Computed values

(111) SmPt2Si2 surface (space group P4/nmm) by r²SCAN → γ_surf 1.4 J m⁻²
LaCuCdP2 (space group P3m1), gap: HSE06, wavelength: 589, thickness: 500 by r²SCAN with independent particles and HSE06's gap, at long wavelengths → static refractive index in the independent-particle approximation 3.55, zero-frequency birefringence at the independent-particle level 0.011
CaPtSi (space group P21/c) by r²SCAN → calculated energy band gap 0.0 eV
KInSe2 (space group R-3m) by r²SCAN → pressure coefficient of the mean refractive index -1.61 10⁻³ per GPa, stress-optical constant C_max 10.7 per TPa, maximum acousto-optic figure of merit M_2 for longitudinal waves 4.40 10⁻¹⁵ s³/kg